diamond-cubic Ge, chromium interstitial (Cr_i), in its lowest form at each charge by HSE06 -> ΔV_rel (q = +1, EF = EV) 13.5 Å³, defect relaxation volume in charge state +1 at EF = E_CBM 21.6 Å³, change in formation energy per unit tensile biaxial strain in the (001) plane for charge state +1 with the Fermi level at the valence band maximum -80 meV/%, formation energy strain slope, uniaxial tension ∥ [110], q = +1, EF − E_VBM = 0 -39 meV/%
TeZn [F-43m, #216], nickel interstitial (Ni_i) by DD-RSH-CAM (remark: this charge state isn't settled) -> dNN(Ni–Te) at q = +2 2.65 Å, dNN(Ni–Te) at q = +1 2.61 Å
product complex of the gas-phase reaction CoCp2 + Si(NH2)4 → Co(NHSi(NH2)3)Cp + CpH, doublet; second reactant: a molecular model of an amino group; surface modeled: silicon nitride by ωB97X-D3(BJ) -> H–C separation for the bond created by the reaction 1.11 Å, H-C Mayer bond order (bond formed by the reaction) 0.89
α-quartz O2Si, aluminum at the silicon position (Al_Si), net spin 2 μB at charge +1 and 1 μB at charge 0 by r2SCAN (remark: one charge would lose its carrier to a band; depends on the cell's size) -> mass-weighted atomic displacement between the relaxed +1 and 0 charge states 0.94 amu^½ Å, maximum ionic displacement between the +1 and 0 charge states 0.08 Å
Al vacancy on Al-terminated θ-CuAl2(110), top atoms shifted to the lowest form found in the cut's own cell by PBEsol + transition-state theory with r2SCAN vibrations (remark: the same calculation in r2SCAN missed its lab check on pure metals' adatoms; the path runs obliquely to this direction) -> log10 of the defect diffusivity perpendicular to [1-11] in cm²/s at 300 °C -9.0, log10 of the surface-layer thickness–diffusivity product for mass transport (δD, cm^3 s^-1), 100 °C, across [1-11], at exact stoichiometry -27.7, log10 of the surface-layer thickness–diffusivity product for mass transport (δD, cm^3 s^-1), 300 °C, across [1-11], at exact stoichiometry -21.7, log10 of the surface-layer thickness–diffusivity product for mass transport (δD, cm^3 s^-1), 400 °C, across [1-11], at exact stoichiometry -20.0
hexagonal La2O3, potassium interstitial (K_i), in the lowest form on its migration path by PBEsol (remark: not checked against measurements) -> lowest principal value of the elastic dipole tensor for q = +1, EF = E_VBM (positive = expansive) 6.4 eV, elastic dipole tensor, middle principal component, q = +1, EF at VBM, positive if the defect expands the lattice 13.7 eV, largest principal elastic dipole component, q = +1, Fermi level referenced to and set at the VBM (positive sign for lattice dilation) 13.7 eV
Σ51 [1-10](551) symmetric tilt boundary in a bicrystal of fcc rhodium by RPBE (remark: the same calculation in r2SCAN missed its lab check) -> EGB 1.187 J m⁻²
HfO2/nitrided SiO2 on Si(001), O atom (bonded to 2 Si at 1.62 to 1.72 Å with an angle of 151°; 1.7 Å from the defect's centre; 0.2 Å into the amorphous SiO2 from the Si/SiO2 interface at the channel's upper face) at a Si dangling bond (backed by two Si and one O) (charge -1; at the Si/SiO2 interface at the channel's upper face) in a stack by HSE06 ΔSCF (remark: atoms' shifts narrowly missed their lab check; one small model of the interface) -> O 1s core-level shift (CLS) referenced to the same atom in the defect-free cell -1.07 eV
bare copper(111), reaction nPrCOOH → C4H7O2* + H* (by C-H scission; nPrCOOH = butanoic acid), 0.88 nm² cell, gas at 10 Pa by transition-state theory on rev-vdW-DF2//r2SCAN+rVV10 (remark: this method missed its lab check on sticking probabilities; assumes that the H is carried off; with estimated vibrations) -> log10 of the net rate per site in s⁻¹ at 150 °C, for this reaction in the absence of competing ones -8.1, log10 of the net rate per site in s⁻¹ at 250 °C, for this reaction in the absence of competing ones -6.5, log10 of the net rate per site in s⁻¹ at 350 °C, for this reaction in the absence of competing ones -5.4, log10 of the net rate per site in s⁻¹ at 450 °C, for this reaction in the absence of competing ones -4.6
Si [Fd-3m, #227], under a constant hydrostatic pressure of 8 GPa, in tension along [100], other stresses relaxed, stress and strain counted from the hydrostatic state by RPBE (remark: not checked against measurements; in r2SCAN an instability sets in before the peak) -> theoretical tensile strength, taken at the first true-stress peak 28.8 GPa, ε_eng at peak tensile stress 22.5 %
the reaction cyclo[CH2CH2CH2CHCH]* → cyclo[CH2CH2CHCHCH]* + H* on Si-terminated NbSi2(10-12) by optB88-vdW//rev-vdW-DF2 (remark: the same calculation in rev-vdW-DF2 missed its lab check; the barrier may be too low, as DFT didn't follow the whole path) -> forward activation barrier from the adsorbed reactant 0.84 eV, apparent activation barrier, referenced to the gas-phase reactant -0.24 eV
scandium-doped ZrO2, antipolar orthorhombic phase (Pbca), 6.25% of cation sites doped, 1.56% of oxygen sites vacant as compensation, clamped to the polar phase's (001) plane at +3% biaxial strain, in its own lowest orientation, one quasi-random Zr30Sc2O63 cell by r2SCAN+rVV10 -> Sc effective coordination number 6.2, average bond length lav of Sc 2.168 Å, Zr effective coordination number 6.7, average bond length lav of Zr 2.164 Å, O effective coordination number 3.4, average bond length lav of O 2.162 Å
pair of neutral Ar and Cs atoms in vacuum, lowest electronic state found, classical scattering by the repulsive part of the potential, by centre-of-mass energy by scalar-relativistic LDA (remark: not checked against measurements) -> momentum-transfer cross section at 100 eV 5.18 Å², momentum-transfer cross section at 300 eV 2.98 Å², momentum-transfer cross section at 1000 eV 1.44 Å², momentum-transfer cross section at 3000 eV 0.698 Å²
an extra Ru atom in organosilicate glass (SiCOH) with one methyl group to three Si, charge +1, mean over cells by DD-PBE0 on r2SCAN geometries (remark: not checked against measurements; the glass is a bond-switching model) -> barrier for 10 Å migration out of its deepest site 0.63 eV
gas-phase reaction Mo(CO)5(SMe2) → Mo(CO)4(SMe2) + CO by PBE0-D3(BJ) (remark: this method missed its lab check) -> bond dissociation enthalpy at 298 K 160.0 kJ/mol, reaction entropy ΔSr (298 K, 1 bar) 155 J/(mol K)
polar orthorhombic (Pca21) Hf0.5Zr0.5O2 with Mn on 3.12% of the cation sites and compensating vacancies on 1.56% of the O sites, stress-free, one quasi-random Zr16Hf15MnO63 cell, lowest unconstrained path found for polarization reversal in 32 formula units by PBEsol (remark: not checked against measurements) -> switching barrier Eb 45.3 meV per formula unit